Computed values

| crystal | method | remark | enthalpy of reaction at 298 K [kJ mol⁻¹] | reaction free energy ΔG at 100 °C and 1 bar [kJ mol⁻¹] | reaction free energy ΔG at 200 °C and 1 bar [kJ mol⁻¹] | reaction free energy ΔG at 300 °C and 1 bar [kJ mol⁻¹] | reaction free energy ΔG at 400 °C and 1 bar [kJ mol⁻¹] |
|---|---|---|---|---|---|---|---|
| the gas-phase protolysis TiCpCl3 + HBr → TiCpBrCl2 + HCl | ωB97M-V//ωB97X-D3(BJ) | this method missed its lab check on transition metals' reaction enthalpies | -1.0 | 1.3 | 2.0 | 2.8 | 3.6 |